DFT results

formula & space group & method & remark & result & observed \\
\hline
SrIrIn4 & Pmma & r2SCAN & - & stiffness coefficient c$_{11}$ 113 GPa; stiffness coefficient c$_{12}$ 48.4 GPa; stiffness coefficient c$_{13}$ 36.9 GPa; stiffness coefficient c$_{22}$ 112 GPa; stiffness coefficient c$_{23}$ 48.4 GPa; stiffness coefficient c$_{33}$ 102 GPa & - \\
Pd4CuZn3 & I4/mmm & r2SCAN & - & electronic density of states at the Fermi level N(E$_F$) 0.31 per eV per atom & - \\
Ho$_2$UO$_6$ & Immm & r2SCAN & 4f levels left out & energy above hull (E$_{hull}$) 0.0 meV atom⁻¹; density 9.97 g/cm³ & - \\
Co(NO$_3$)$_2$·2H$_2$O & P2$_1$/c & r²SCAN+U+rVV10 & - & compression modulus 29 GPa & - \\
Ba$_5$AlAt$_5$ & C2/m & r²SCAN+rVV10 & - & ρλ along the worst axis 449 ×10⁻¹⁶ Ω m² & - \\
Hf$_2$FeSb & P2$_1$/m & r2SCAN & - & rigidity modulus 57.9 GPa; Young modulus 150 GPa; Poisson's ratio ν 0.29; density 11.3 g/cm³; modulus of hydrostatic compression 119 GPa; universal anisotropy index (5G_V/G$_R$ + K$_V$/K$_R$ − 6) 1.5 & - \\
YRh$_2$Al$_3$ & P6/mmm & r2SCAN & - & CIELAB lightness 71; CIE 1976 a* coordinate 1; CIELAB b* 5; chroma C* 5 & - \\
cubic spinel CoFe$_2$O$_4$ & - & r²SCAN+U & - & net spin moment 1.00 Bohr magnetons per atom & saturation moment per atom = 0.529 μB (inverse spinel, extrapolated to 0 K) \\
ZnGa$_8$Al$_2$ & C2/m & r2SCAN & - & ε$_2$ at 0.5 eV excluding the intraband (Drude) term 241; ε$_2$ at 0.75 eV excluding the intraband (Drude) term 163; ε$_2$ at 1 eV excluding the intraband (Drude) term 113; ε$_2$ at 1.25 eV excluding the intraband (Drude) term 73; ε$_2$ at 1.5 eV excluding the intraband (Drude) term 49; ε$_2$ at 2 eV excluding the intraband (Drude) term 25 & - \\
C16H18Cu4I4N6 & P-1 & r²SCAN+rVV10 & - & electron density-of-states effective mass 7.2 m₀; CB effective density of states at 300 K 4.9e+20 per cm³; energy offset of the second conduction band from the first 0.20 eV; hole effective mass m$_h$* 35 m₀; m$_h$* (DOS) 20 m₀; effective density of states in the valence band at 300 K 2.2e+21 per cm³ & - \\
MoAs$_4$ & C2/c & r2SCAN & - & fraction of incident sunlight absorbed by an opaque specimen 54 %; T$_{vis}$ of a 10 nm film 26 %; spectral extent of optical hyperbolicity 0.00 eV; absorptive part ε$_2$ of the interband dielectric function averaged from 800 to 2500 nm 10 & - \\
Cs2UBr5Cl & I4mm & r²SCAN+U shifted to the HSE06 gap & - & real part of the refractive index at 589 nm with the electric field perpendicular to c 1.80; refractive index n$_c$ at 589 nm 1.79 & - \\